Calculated properties

When SnGeS4 (P2/m) is calculated with optB88-vdW, the heat of formation is -0.4 eV atom⁻¹.
We ran DFT-LDA on MgZrTiO5 (Amm2) (remark: doubtful: it includes the strain energy of another functional's geometry) and found that its heat of formation is -3.4 eV atom⁻¹.
We ran PBE+D3 on a sheet of MgZnCl4 (C2/m) (1 layer) (remark: doubtful: it includes the strain energy of another functional's geometry) and found that its heat of formation is -1.5 eV atom⁻¹.
When Na5Li (P-3m1) is calculated with PET-MAD-S 1.6 (machine-learned potential), the heat of formation is 0.0 eV atom⁻¹.
We ran PET-OMat-S (machine-learned potential) on L10 AuAg and found that its heat of formation is -0.1 eV atom⁻¹. When Ag0.5Au0.5 (alloy, Fm-3m) is measured, the formation enthalpy is -0.95 kcal/mol, or -0.0412 eV/atom (solid solution).
We ran DFT (PBE) on monoclinic GeZrO4 (P2_1/m) and found that its heat of formation is -2.4 eV atom⁻¹.
We ran MACE-MPA-0 (machine-learned potential) on tetragonal HfZrNb2O8 (I-42m) and found that its heat of formation is -3.0 eV atom⁻¹.
When rhombohedral BaSr2TiMoO8 (R3m) is calculated with DFT (PBEsol), the heat of formation is -2.8 eV atom⁻¹.
When a sheet of WSSe (P-3m1) (1 layer) is calculated with DFT (PBE) (remark: doubtful: it includes the strain energy of another functional's geometry), the heat of formation is -0.7 eV atom⁻¹.
We ran DFT (PBEsol) on orthorhombic Li3Au2F5 (Immm) and found that its heat of formation is -1.9 eV atom⁻¹.
We ran DFT (PBE) on Ag3In2BiO6 (C2/m) and found that its heat of formation is -0.9 eV atom⁻¹.
We ran PET-OMAD-S (machine-learned potential) on monoclinic Sn2Ge3SeTe4 (Cm) and found that its heat of formation is -0.2 eV atom⁻¹.
When a 2D sheet of monoclinic PdTiMoS6 (Cm) (1 layer) is calculated with SevenNet-0 (machine-learned potential) (remark: doubtful: it includes the strain energy of another functional's geometry), the heat of formation is -0.7 eV atom⁻¹.
We ran DFT (PBEsol) on Ga4Sb3P (P-43m) and found that its heat of formation is -0.1 eV atom⁻¹.
We ran WC on orthorhombic KMg3ZnAsO3 (Amm2) and found that its heat of formation is -1.6 eV atom⁻¹.
We ran MACE-MPA-0 (machine-learned potential) on monoclinic Pd2Ni3Ir3Si8 (Cm) and found that its heat of formation is -0.6 eV atom⁻¹.
We ran PET-OMAD-S (machine-learned potential) on InGaSe2 (Pmn21) and found that its heat of formation is -0.5 eV atom⁻¹.
When monoclinic Mg5CdO6 (C2/m) is calculated with MACE-MPA-0+D3(BJ) (machine-learned potential), the heat of formation is -2.6 eV atom⁻¹.
When a 2D sheet of orthorhombic BaZrTe6 (Amm2) (1 layer) is calculated with PET-OMat-S (machine-learned potential) (remark: doubtful: it includes the strain energy of another functional's geometry), the heat of formation is -0.7 eV atom⁻¹.
We ran DFT-LDA on orthorhombic B3P2N (Cmc2_1) (remark: doubtful: it includes the strain energy of another functional's geometry) and found that its heat of formation is -0.5 eV atom⁻¹.
We ran MS2 on rhombohedral ordered CdI1.5Cl0.5 (R-3m) (remark: doubtful: it includes the strain energy of another functional's geometry) and found that its heat of formation is -0.8 eV atom⁻¹.
We ran DFT (PBE) on orthorhombic WTiO4 (Pmmm) and found that its heat of formation is -2.5 eV atom⁻¹.
When rutile TiO2 (P4_2/mnm) is calculated with PW91 (remark: doubtful: it includes the strain energy of another functional's geometry), the heat of formation is -3.1 eV atom⁻¹. In the lab, it shows a formation enthalpy of -945 kJ/mol (rutile, 298.15 K).
We ran PET-MAD-S 1.6 (machine-learned potential) on a 2D sheet of trigonal HfSTe (P3m1) (1 layer) (remark: doubtful: it includes the strain energy of another functional's geometry) and found that its heat of formation is -1.4 eV atom⁻¹.